First-principles data

DFT (r2SCAN) predicts that NiV2N3 in P63/mcm has a mass density of 6.52 g/cm^3, a decomposition energy (negative if stable) of 171 meV per atom, a crystal binding energy relative to isolated atoms of 5.46 eV per atom and a DOS(E_F) of 0.22 per eV per atom.
DFT (r2SCAN) gives IrSi3As3 in P21 a mass density of 6.38 g/cm^3 and a crystal binding energy relative to isolated atoms of 4.55 eV per atom.
DFT (r2SCAN) gives AlFe4Si3 in R-3m, No. 166 a mass density of 6.69 g/cm^3, a decomposition energy (negative if stable) of 0 meV per atom, a crystal binding energy relative to isolated atoms of 4.83 eV per atom and a DOS(E_F) of 0.26 per eV per atom.
DFT (r2SCAN) predicts that K2SeS4 in P41212 has a mass density of 2.22 g/cm^3, a decomposition energy (negative if stable) of 14 meV per atom and a crystal binding energy relative to isolated atoms of 2.98 eV per atom.
r2SCAN+rVV10 gives orthorhombic TiY2O5 in Pnma, No. 62 a mass density of 4.78 g/cm^3, a decomposition energy (negative if stable) of -12 meV per atom and a crystal binding energy relative to isolated atoms of 7.27 eV per atom.
DFT (r2SCAN) gives Mg4Cs9P4 in Cmmm, No. 65 a mass density of 2.19 g/cm^3 and a crystal binding energy relative to isolated atoms of 2.08 eV per atom.
DFT (r2SCAN) gives Zr6NbN8 in Fm-3m a mass density of 6.69 g/cm^3, a decomposition energy (negative if stable) of 26 meV per atom, a crystal binding energy relative to isolated atoms of 7.03 eV per atom and a DOS(E_F) of 0.26 per eV per atom.
DFT (r2SCAN) gives HfGeSi in Cmcm a mass density of 9.05 g/cm^3, a decomposition energy (negative if stable) of 59 meV per atom and a DOS(E_F) of 0.24 per eV per atom.
DFT (r2SCAN) predicts that CoNi2Ga2Ge in Cmcm has a mass density of 7.83 g/cm^3, a decomposition energy (negative if stable) of 16 meV per atom, a crystal binding energy relative to isolated atoms of 4.23 eV per atom and a DOS(E_F) of 0.34 per eV per atom.
DFT (r2SCAN) predicts that VBiO4 in P21/c, No. 14 has a mass density of 7.22 g/cm^3, a decomposition energy (negative if stable) of 76 meV per atom and a crystal binding energy relative to isolated atoms of 5.09 eV per atom. Measurements on VBiO4 (pucherite, Pbcn) find a density of 6.57 g/cm³.
r2SCAN+D4 gives C7H10BN3 in Cc, No. 9 a mass density of 1.20 g/cm^3.
hybrid DFT (HSE06) predicts that DyBiO2Cl2 in Pmma has a mass density of 6.96 g/cm^3 and a decomposition energy (negative if stable) of 20 meV per atom.
r2SCAN+rVV10 gives Zn2MgS3 in I-4m2, No. 119 a mass density of 3.41 g/cm^3, a decomposition energy (negative if stable) of 32 meV per atom and a crystal binding energy relative to isolated atoms of 3.59 eV per atom.
DFT (r2SCAN) gives TiRhSbO6 in P42nm, No. 102 a mass density of 6.22 g/cm^3, a decomposition energy (negative if stable) of 5 meV per atom and a crystal binding energy relative to isolated atoms of 5.27 eV per atom.
DFT (r2SCAN) predicts that ZnK2Te2 in Ibam, No. 72 has a mass density of 3.71 g/cm^3 and a crystal binding energy relative to isolated atoms of 2.59 eV per atom.
r2SCAN+rVV10 gives IrLi2F in P63/mmc, No. 194 a mass density of 9.00 g/cm^3, a decomposition energy (negative if stable) of 61 meV per atom, a crystal binding energy relative to isolated atoms of 4.58 eV per atom and a DOS(E_F) of 0.31 per eV per atom.